{"formula": "AlGeSe3", "sg": "P-31m", "xc": "r²SCAN + spin-orbit coupling", "SOC-induced valence-band spin splitting [meV]": 0.00, "valence-band spin-splitting constant [eV Å]": 0.00, "CB spin splitting [meV]": 0.00, "SOC-induced spin-splitting parameter α (conduction band) [eV Å]": 0.00}
{"formula": "orthorhombic Ba2ZrS4", "sg": "#62", "xc": "r²SCAN + spin-orbit coupling", "SOC-induced valence-band spin splitting [meV]": 0.00, "valence-band spin-splitting constant [eV Å]": 0.00, "CB spin splitting [meV]": 0.00, "SOC-induced spin-splitting parameter α (conduction band) [eV Å]": 0.00}
{"formula": "cubic NaRaH3", "sg": "#221", "xc": "r²SCAN + spin-orbit coupling", "SOC-induced valence-band spin splitting [meV]": 0.00, "valence-band spin-splitting constant [eV Å]": 0.00, "CB spin splitting [meV]": 0.00, "SOC-induced spin-splitting parameter α (conduction band) [eV Å]": 0.00}
{"formula": "triclinic C17H14O7", "sg": "#2", "xc": "r²SCAN + spin-orbit coupling", "SOC-induced valence-band spin splitting [meV]": 0.00, "valence-band spin-splitting constant [eV Å]": 0.00, "CB spin splitting [meV]": 0.00, "SOC-induced spin-splitting parameter α (conduction band) [eV Å]": 0.00}
{"formula": "monoclinic Rb4CuAgP2", "sg": "#12", "xc": "r²SCAN + spin-orbit coupling", "SOC-induced valence-band spin splitting [meV]": 0.00, "valence-band spin-splitting constant [eV Å]": 0.00, "CB spin splitting [meV]": 0.00, "SOC-induced spin-splitting parameter α (conduction band) [eV Å]": 0.00}
{"formula": "tetragonal BeNH", "sg": "#129", "xc": "r²SCAN + spin-orbit coupling", "SOC-induced valence-band spin splitting [meV]": 0.00, "valence-band spin-splitting constant [eV Å]": 0.00, "CB spin splitting [meV]": 0.00, "SOC-induced spin-splitting parameter α (conduction band) [eV Å]": 0.00}
{"formula": "RbNi2Se3", "sg": "R-3m", "xc": "r²SCAN + spin-orbit coupling", "SOC-induced valence-band spin splitting [meV]": 0.00, "valence-band spin-splitting constant [eV Å]": 0.00, "CB spin splitting [meV]": 0.00, "SOC-induced spin-splitting parameter α (conduction band) [eV Å]": 0.00}
{"formula": "orthorhombic K2TiP2", "sg": "#72", "xc": "r²SCAN + spin-orbit coupling", "SOC-induced valence-band spin splitting [meV]": 0.00, "valence-band spin-splitting constant [eV Å]": 0.00, "CB spin splitting [meV]": 0.00, "SOC-induced spin-splitting parameter α (conduction band) [eV Å]": 0.00}
{"formula": "W2MoSe4S2", "sg": "P3m1", "xc": "r²SCAN + spin-orbit coupling", "SOC-induced valence-band spin splitting [meV]": 26, "CB spin splitting [meV]": 3}
{"formula": "tetragonal BiTaO4", "sg": "#88", "xc": "r²SCAN + spin-orbit coupling", "SOC-induced valence-band spin splitting [meV]": 0.00, "valence-band spin-splitting constant [eV Å]": 0.00, "CB spin splitting [meV]": 0.00, "SOC-induced spin-splitting parameter α (conduction band) [eV Å]": 0.00}
{"formula": "monoclinic CdP4", "sg": "#14", "xc": "r²SCAN + spin-orbit coupling", "SOC-induced valence-band spin splitting [meV]": 0.00, "valence-band spin-splitting constant [eV Å]": 0.00, "CB spin splitting [meV]": 0.00, "SOC-induced spin-splitting parameter α (conduction band) [eV Å]": 0.00}
{"formula": "triclinic C13H13NO6", "sg": "#2", "xc": "r²SCAN + spin-orbit coupling", "SOC-induced valence-band spin splitting [meV]": 0.00, "valence-band spin-splitting constant [eV Å]": 0.00, "CB spin splitting [meV]": 0.00, "SOC-induced spin-splitting parameter α (conduction band) [eV Å]": 0.00}
{"formula": "monoclinic BaCrO4", "sg": "#14", "xc": "r²SCAN + spin-orbit coupling", "SOC-induced valence-band spin splitting [meV]": 0.00, "valence-band spin-splitting constant [eV Å]": 0.00, "CB spin splitting [meV]": 0.00, "SOC-induced spin-splitting parameter α (conduction band) [eV Å]": 0.00}
{"formula": "trigonal Li2CeCl6", "sg": "#163", "xc": "r²SCAN + spin-orbit coupling", "SOC-induced valence-band spin splitting [meV]": 0.00, "valence-band spin-splitting constant [eV Å]": 0.00, "CB spin splitting [meV]": 0.00, "SOC-induced spin-splitting parameter α (conduction band) [eV Å]": 0.00}
{"formula": "La2YInO6", "sg": "P21/c", "xc": "r²SCAN + spin-orbit coupling", "SOC-induced valence-band spin splitting [meV]": 0.00, "valence-band spin-splitting constant [eV Å]": 0.00, "CB spin splitting [meV]": 0.00, "SOC-induced spin-splitting parameter α (conduction band) [eV Å]": 0.00}
{"formula": "cubic BaSi2", "sg": "#212", "xc": "r²SCAN + spin-orbit coupling", "SOC-induced valence-band spin splitting [meV]": 18, "CB spin splitting [meV]": 6}
{"formula": "orthorhombic La2SnO2Se3", "sg": "#62", "xc": "r²SCAN + spin-orbit coupling", "SOC-induced valence-band spin splitting [meV]": 0.00, "valence-band spin-splitting constant [eV Å]": 0.00, "CB spin splitting [meV]": 0.00, "SOC-induced spin-splitting parameter α (conduction band) [eV Å]": 0.00}
{"formula": "monoclinic RbTl2IF2", "sg": "#11", "xc": "r²SCAN + spin-orbit coupling", "SOC-induced valence-band spin splitting [meV]": 0.00, "valence-band spin-splitting constant [eV Å]": 0.00, "CB spin splitting [meV]": 0.00, "SOC-induced spin-splitting parameter α (conduction band) [eV Å]": 0.00}
{"formula": "rhombohedral Na3Ga(SO4)3", "sg": "#148", "xc": "r²SCAN + spin-orbit coupling", "SOC-induced valence-band spin splitting [meV]": 0.00, "valence-band spin-splitting constant [eV Å]": 0.00, "CB spin splitting [meV]": 0.00, "SOC-induced spin-splitting parameter α (conduction band) [eV Å]": 0.00}
{"formula": "hexagonal Sc2(SeO3)3", "sg": "#176", "xc": "r²SCAN + spin-orbit coupling", "SOC-induced valence-band spin splitting [meV]": 0.00, "valence-band spin-splitting constant [eV Å]": 0.00, "CB spin splitting [meV]": 0.00, "SOC-induced spin-splitting parameter α (conduction band) [eV Å]": 0.00}
{"formula": "C6H4N10S2Zn", "sg": "C2/c", "xc": "r²SCAN + spin-orbit coupling", "SOC-induced valence-band spin splitting [meV]": 0.00, "valence-band spin-splitting constant [eV Å]": 0.00, "CB spin splitting [meV]": 0.00, "SOC-induced spin-splitting parameter α (conduction band) [eV Å]": 0.00}
{"formula": "hexagonal La2Si3O9", "sg": "#176", "xc": "r²SCAN + spin-orbit coupling", "SOC-induced valence-band spin splitting [meV]": 0.00, "valence-band spin-splitting constant [eV Å]": 0.00, "CB spin splitting [meV]": 0.00, "SOC-induced spin-splitting parameter α (conduction band) [eV Å]": 0.00}
{"formula": "YBiWO6", "sg": "P-31c", "xc": "r²SCAN + spin-orbit coupling", "SOC-induced valence-band spin splitting [meV]": 0.00, "valence-band spin-splitting constant [eV Å]": 0.00, "CB spin splitting [meV]": 0.00, "SOC-induced spin-splitting parameter α (conduction band) [eV Å]": 0.00}
{"formula": "SrCd2Br6·8H2O", "sg": "P21212", "xc": "r²SCAN + spin-orbit coupling", "SOC-induced valence-band spin splitting [meV]": 0.00, "valence-band spin-splitting constant [eV Å]": 0.05, "CB spin splitting [meV]": 0.00}
{"formula": "tetragonal Cu2MoS4", "sg": "#111", "xc": "r²SCAN + spin-orbit coupling", "SOC-induced valence-band spin splitting [meV]": 0.00, "CB spin splitting [meV]": 0.00, "SOC-induced spin-splitting parameter α (conduction band) [eV Å]": 0.10}
{"formula": "NaMg2(SeO3)2(OH)", "sg": "Pnma", "xc": "r²SCAN + spin-orbit coupling", "SOC-induced valence-band spin splitting [meV]": 0.00, "valence-band spin-splitting constant [eV Å]": 0.00, "CB spin splitting [meV]": 0.00, "SOC-induced spin-splitting parameter α (conduction band) [eV Å]": 0.00}
{"formula": "monoclinic CsAsS2", "sg": "#15", "xc": "r²SCAN + spin-orbit coupling", "SOC-induced valence-band spin splitting [meV]": 0.00, "valence-band spin-splitting constant [eV Å]": 0.00, "CB spin splitting [meV]": 0.00, "SOC-induced spin-splitting parameter α (conduction band) [eV Å]": 0.00}
{"formula": "tetragonal Rb2SrSnO4", "sg": "#82", "xc": "r²SCAN + spin-orbit coupling", "SOC-induced valence-band spin splitting [meV]": 14, "CB spin splitting [meV]": 0.00}
{"formula": "triclinic YPS4", "sg": "#2", "xc": "r²SCAN + spin-orbit coupling", "SOC-induced valence-band spin splitting [meV]": 0.00, "valence-band spin-splitting constant [eV Å]": 0.00, "CB spin splitting [meV]": 0.00, "SOC-induced spin-splitting parameter α (conduction band) [eV Å]": 0.00}
{"formula": "orthorhombic BaYAuTe3", "sg": "#63", "xc": "r²SCAN + spin-orbit coupling", "SOC-induced valence-band spin splitting [meV]": 0.00, "valence-band spin-splitting constant [eV Å]": 0.00, "CB spin splitting [meV]": 0.00, "SOC-induced spin-splitting parameter α (conduction band) [eV Å]": 0.00}
{"formula": "orthorhombic Sr6Br7Cl5", "sg": "#38", "xc": "r²SCAN + spin-orbit coupling", "SOC-induced valence-band spin splitting [meV]": 0.00, "CB spin splitting [meV]": 0.00}
{"formula": "triclinic C19H15N2P", "sg": "#2", "xc": "r²SCAN + spin-orbit coupling", "SOC-induced valence-band spin splitting [meV]": 0.00, "valence-band spin-splitting constant [eV Å]": 0.00, "CB spin splitting [meV]": 0.00, "SOC-induced spin-splitting parameter α (conduction band) [eV Å]": 0.00}